Simulation summary

At the HISS + one-dimensional multiphonon theory with HSE06 coupling level, the vacancy-silicon pair (V(O)–Si(Hf)) in HZO (HfZrO4) (Pc, monoclinic) (2Hf+1Zr-coordinated O site (mean 2.11 Å), net spin polarization 1 μB in the +1 charge state and 0 μB in the 0 charge state, +1 state taken in its metastable configuration) (remark: it has rearranged away from the named sites; one charge is never the lowest (negative U); the host also self-traps holes; such values missed their lab check badly, and real capture can be far faster) shows a direct nonradiative multiphonon hole capture cross section at T = 300 K, initial charge state 0 of 1.3e-22 cm².